C18H10F6 (No. 2) was studied in MVS, where its theoretical smallest direct gap equals 1.769 eV.
Within revTPSS, C8H18N2Te4 (C2/m) is found to have a theoretical smallest direct gap of 1.151 eV.
Within HSE06+D3, BSF (Amm2) is found to have a theoretical smallest direct gap of 4.067 eV.
Within HSE12s, Cd8S3SeTe4 (No. 6) (4 GPa) is found to have a theoretical smallest direct gap of 0.977 eV.